{"formula": "PtAuSnGe7", "sg": "P1", "xc": "DFT (PBEsol)", "maximum first-shell bond length around germanium [angstrom]": 3.386}
{"formula": "Zr6C5", "sg": "C2/m", "xc": "PET-OMAD-S (machine-learned potential)", "GH [GPa]": 127.6, "aggregate Young's modulus Y (VRH) [GPa]": 302.5, "Voigt-Reuss-Hill Poisson ratio ν_VRH": 0.185, "polycrystalline longitudinal sound velocity [km s⁻¹]": 7.101, "polycrystalline transverse sound velocity [km s⁻¹]": 4.412, "elastic Debye temperature θD [K]": 600.9}
{"formula": "WSSe", "case": "two-dimensional (2D) nanosheet, +1% biaxial strain in its plane", "xc": "PBE+SOC", "remark": "doubtful", "EA [eV]": 3.56}
{"formula": "Cu2CdHfO4", "sg": "C2/m", "case": "+2% biaxial strain in the (001) plane", "xc": "DFT (PBE)", "volume per atom [Å³ per atom]": 14.8}